Mn6FeZnN2 in P4/mmm by r²SCAN (remark: the magnetic order is undecided) → magnetic moment 0.00 Bohr magnetons per atom
YMg2Si2 in P-3m1 by r²SCAN → magnetic moment 0.00 Bohr magnetons per atom
olivine-type LiCoAsO4 by r2SCAN+rVV10 → magnetic moment 0.00 Bohr magnetons per atom
Sc2Al3 in Fdd2 by r2SCAN+rVV10 → magnetic moment 0.00 Bohr magnetons per atom
CeSiO in Cmcm by r²SCAN → magnetic moment 0.00 Bohr magnetons per atom
Ag2ZnSiTe4 in I-4 by r2SCAN+rVV10 → magnetic moment 0.00 Bohr magnetons per atom
EuNiN in P4_2/mmc by r²SCAN → magnetic moment 2.00 Bohr magnetons per atom
La4CoIn in C2/m by r2SCAN+rVV10 → magnetic moment 0.00 Bohr magnetons per atom
Ni6Al2B in Fm-3m by r2SCAN+rVV10 → magnetic moment 0.00 Bohr magnetons per atom
Y3Rh5Ga2 in P4/mbm by r²SCAN → magnetic moment 0.00 Bohr magnetons per atom
β-Hf2O(PO4)2 by r²SCAN → magnetic moment 0.00 Bohr magnetons per atom
CaAgIn4 in Cmcm by r²SCAN → magnetic moment 0.00 Bohr magnetons per atom
PbS3 in P21/m by r²SCAN → magnetic moment 0.00 Bohr magnetons per atom
Ca16N8IF7 in P-1 by HSE → magnetic moment 0.00 Bohr magnetons per atom
In2S3 in R-3m by r2SCAN+rVV10 → magnetic moment 0.00 Bohr magnetons per atom
Hf6N5 in C2/m by r²SCAN → magnetic moment 0.00 Bohr magnetons per atom
Y8OsSi7O28 in Cm by r2SCAN0 → magnetic moment 0.05 Bohr magnetons per atom
ordered Ba0.0625Sr0.9375Sc2O4 in Fmm2 by r²SCAN → magnetic moment 0.00 Bohr magnetons per atom
La3RuGe3 in C2/m by r²SCAN (remark: the magnetic order is undecided) → magnetic moment 0.00 Bohr magnetons per atom
Pb15TiO17 in Pmm2 by r2SCAN+rVV10 → magnetic moment 0.00 Bohr magnetons per atom
La2GaSb4 in P-4m2 by r2SCAN+rVV10 → magnetic moment 0.00 Bohr magnetons per atom
BaLa2MgO5 in Immm by r²SCAN → magnetic moment 0.00 Bohr magnetons per atom
YBiO3 in R3c by HSE → magnetic moment 0.00 Bohr magnetons per atom
Hg2BeTe3 in Cc by r2SCAN+rVV10 → magnetic moment 0.00 Bohr magnetons per atom
Sc2Hg3In3 in Pmmm by r2SCAN+rVV10 → magnetic moment 0.00 Bohr magnetons per atom
MgAl2Te4 in I-4 by r2SCAN+rVV10 → magnetic moment 0.00 Bohr magnetons per atom
Co6Al19 in C2/m by r²SCAN → magnetic moment 0.00 Bohr magnetons per atom
Ca4Ti4O11 in Pm by r²SCAN → magnetic moment 0.11 Bohr magnetons per atom
AuGe2Si21O48 in C2 by PBE0 (remark: the magnetic order is undecided) → magnetic moment 0.01 Bohr magnetons per atom
Sr4Hf3O10 in I4/mmm by r2SCAN+rVV10 → magnetic moment 0.00 Bohr magnetons per atom
UIrGa5 in P4/mmm by GGA-PBEsol → magnetic moment 0.00 Bohr magnetons per atom
LiCu2S2 in P-3m1 by r²SCAN → magnetic moment 0.00 Bohr magnetons per atom